compound; case; theory; remark; activation energy of the vacancy hop relative to Ta's own (barrier difference less binding) [eV]
Ag on Ta's site in amorphous Cu50Ta50; mean over sites; r2SCAN; "this method missed its lab check; a learned potential made the glass; only 2 sites gave a value; sites were chosen for an easy hop of the host's atom"; -0.28
Cu on Ta's site in amorphous Ta50C25N25; mean over sites; RPBE on r2SCAN geometries; "not checked against measurements; a learned potential made the glass; some hops differ from the host atom's; only 1 site gave a value; sites were chosen for an easy hop of the host's atom"; -0.50
W on Ta's site in amorphous Ir45Ta55; mean over sites; RPBE on r2SCAN geometries; "the same calculation in r2SCAN missed its lab check; a learned potential made the glass; only 2 sites gave a value; sites were chosen for an easy hop of the host's atom"; 0.99
amorphous Ru50Ta50 with one Ta atom replaced by Ru; site-averaged; PBEsol on r2SCAN geometries; "the same calculation in r2SCAN missed its lab check; a learned potential made the glass; only 1 site gave a value; sites were chosen for an easy hop of the host's atom"; 0.37